Ag at the coincidence interface of Mo(110) with β-Si3N4(0001), one solute atom per 1.05 nm², matched at 15:2 surface cells, rotated by 19.5°, Si3N4 strained by 3.6% and 1.5%
functional: GGA-PBEsol
remark: the same calculation in r2SCAN missed its lab check; an idealized interface, with no sites tried inside the Si3N4; the fracture surfaces are metastable; the parted face has a broken bond, near which the guest sits; includes a transfer of charge that parted faces wouldn't have
Rice-Wang embrittlement energy per solute atom, signed negative for embrittlers and positive for cohesion enhancers, solute ending up on the Si3N4 fracture surface: -0.71 eV

HfC (space group Fm-3m), Ti on Hf's site, rich limits set by the pure elements or spontaneous vacancies, ignoring other compounds
functional: optB86b-vdW on r²SCAN geometries
remark: not checked against measurements
heat of solution of bulk titanium at the Hf-rich limit: -0.12 eV
heat of solution of bulk titanium at the C-rich limit: -1.54 eV